We ran r²SCAN on BiCaO₃ [P2₁/c] and found that its ΔE_hull is 20 meV atom⁻¹, its E_coh is 4.57 eV/atom, its density is 6.87 g/cm3 and its ΔEf with SOC is -1.899 eV/atom. When the (101̄1) face of BiLuO₂ [R3̄m] (half a plane of Bi termination above O) is calculated with r²SCAN, the work function is 4.05 eV. When the (101̄0) face of Ti₆Si₂P [P6̄2m] (Ti termination above Si) is calculated with r²SCAN, the work function is 4.02 eV. When a neutral O vacancy in LaTa7O19 [P-6c2] (site 4h at 1/3 2/3 0.17, O-rich) is calculated with r²SCAN, the formation energy before relaxation is 5.68 eV and the ΔM_net is 0.0 μB. We ran HSE06 on the (1 1 0) face of Cu₇LaO₁₂ [Im3̄] (2 O termination above O, from the bulk band edges) and found that its E_vac − E_VBM is 7.32 eV. We ran r²SCAN on the (0 0 1) face of S phase (Al₂CuMg) (half a plane of MgCu termination above Al) and found that its Δz of surface Mg (positive away from the slab center) is -0.24 angstrom and its Δz of surface Cu (positive away from the slab center) is -0.22 angstrom. We ran r²SCAN on the (1 0 1) face of Nb₃B₄ [Immm] (B termination above Nb and B) and found that its mean in-plane tensile surface stress is 3.0 N/m. We ran r²SCAN on the (103) surface of TmFe2Si2 [I4/mmm] (ending in Fe over Si) and found that its surface energy per unit area is 1.70 J/m². We ran r²SCAN+rVV10 with HSE06 band edges on a Mg vacancy in Sn₂Mg₂As₃P [C2] and found that its number of unpaired electrons per defect of charge +2 is 0.00, its number of unpaired electrons per defect of charge +1 is 1, its number of unpaired electrons per defect of charge 0 is 0.00 and its number of unpaired electrons per defect of charge -2 is 0.00. When the (1 1 2) face of Pb₂KBr₅ [I4/mcm] (half a plane of Br termination above half a plane of K₂Pb₂, Br, half a plane of Br and Pb, from the bulk band edges) is calculated with r²SCAN+rVV10, the E_vac − E_VBM is 6.32 eV. When the (1 1 0) face of NbGdO₄ [C2/c] (GdO termination above O, from the bulk band edges) is calculated with HSE06, the electron affinity (EA) is 1.01 eV. We ran r²SCAN with HSE06 band edges on a H interstitial in NbTaLi₂O₆ [R3] and found that its number of unpaired electrons per defect of charge +1 is 0.00, its number of unpaired electrons per defect of charge 0 is 1 and its number of unpaired electrons per defect of charge -1 is 0.00.